{"formula": "BFe", "sg": "I4_1/amd, #141", "xc": "r2SCAN", "ρ × λ (worst axis) [×10⁻¹⁶ Ω m²]": 18.0, "transport spin polarization P_t [%]": -5}
{"formula": "Al4CaCu9", "sg": "I4/mcm, #140", "xc": "r2SCAN", "ρ × λ (worst axis) [×10⁻¹⁶ Ω m²]": 15.0}
{"formula": "IrZn11Zr", "sg": "C2/m, #12", "xc": "r2SCAN", "ρ × λ (worst axis) [×10⁻¹⁶ Ω m²]": 20.4}
{"formula": "Am", "sg": "P6_3/mmc, #194", "xc": "r2SCAN", "ρ × λ (worst axis) [×10⁻¹⁶ Ω m²]": 25.2}